First-principles data

VPt3 (Pm-3m) by AM05 → mean density of states in a window of roughly ±0.4 eV centred on EF 1.036 states/eV per atom, degree of spin polarisation around EF 64.90 %, largest local magnetic moment (spin contribution) 1.340 Bohr magnetons [lab value: VPt3 (phase not stated): ordered moment 1 μB (for V, 1.7 K, atomically ordered)]
TaW2MoS8 (P1) by DFT-LDA (remark: doubtful) → mean density of states in a window of roughly ±0.4 eV centred on EF 0.241 states/eV per atom
MnFe7N2 (P4/mmm), neutral Mn vacancy, 40-atom cell by GGA-PBE → mean density of states in a window of roughly ±0.4 eV centred on EF 0.996 states/eV per atom, degree of spin polarisation around EF -39.03 %, total magnetization of the cell 78.55 Bohr magnetons, largest local magnetic moment (spin contribution) 3.618 Bohr magnetons
CaN2 (calcium diazenide) (I4/mmm), carbon on the nitrogen site, 1 out of 16 by GGA-PBE → mean density of states in a window of roughly ±0.4 eV centred on EF 0.455 states/eV per atom
Cu3PdN (Pm-3m) by WC → mean density of states in a window of roughly ±0.4 eV centred on EF 0.142 states/eV per atom
IrCoCu2Al4 (P4mm) by GGA-PBEsol → mean density of states in a window of roughly ±0.4 eV centred on EF 0.309 states/eV per atom, degree of spin polarisation around EF 0.73 %, largest local magnetic moment (spin contribution) 0.469 Bohr magnetons
Fe6AlAsN2 (I-42m), neutral aluminum-on-iron antisite (13-fold site), periodic cell with 40 atoms by GGA-PBEsol → mean density of states in a window of roughly ±0.4 eV centred on EF 0.846 states/eV per atom, degree of spin polarisation around EF -0.12 %, total magnetization of the cell 18.1 Bohr magnetons, largest local magnetic moment (spin contribution) 1.568 Bohr magnetons
HfZrCN (R3m), B substituting for C, 1 in 7 by DFT-LDA → mean density of states in a window of roughly ±0.4 eV centred on EF 0.244 states/eV per atom
YPtIn (P31m), neutral platinum vacancy defect (next to 3 In and 6 Y), periodic cell with 27 atoms by GGA-PBEsol → mean density of states in a window of roughly ±0.4 eV centred on EF 0.629 states/eV per atom
Mg6AgIn (P4/mmm) by DFT-LDA → mean density of states in a window of roughly ±0.4 eV centred on EF 0.372 states/eV per atom
PdNi (R-3m), aluminum on the nickel site, doped with 6.25% aluminum by GGA-PBE → mean density of states in a window of roughly ±0.4 eV centred on EF 1.328 states/eV per atom, degree of spin polarisation around EF -57.12 %, largest local magnetic moment (spin contribution) 0.808 Bohr magnetons
NbW2MoSe8 (P3m1) by PBE+D3(BJ) → mean density of states in a window of roughly ±0.4 eV centred on EF 0.221 states/eV per atom
ScNiSi (Pnma), hafnium on the scandium site, doped with 25% hafnium by r²SCAN → mean density of states in a window of roughly ±0.4 eV centred on EF 0.475 states/eV per atom
Co4Al3Fe (Im-3m), neutral iron vacancy defect, periodic cell with 32 atoms by GGA-PBE (remark: doubtful: the average over energy may be far from the value at the Fermi level itself, and can even change the other way) → mean density of states in a window of roughly ±0.4 eV centred on EF 0.590 states/eV per atom, degree of spin polarisation around EF 9.59 %
Co9S8 (nonacobalt octasulfide) (I4/mmm), copper on the cobalt site (6-fold site), 1 out of 18 by DFT-LDA → mean density of states in a window of roughly ±0.4 eV centred on EF 0.517 states/eV per atom
VSe2 (P-3m1), As substituting for Se, 1 in 18 by DFT-LDA → mean density of states in a window of roughly ±0.4 eV centred on EF 0.686 states/eV per atom, degree of spin polarisation around EF 0.24 %, largest local magnetic moment (spin contribution) 0.067 Bohr magnetons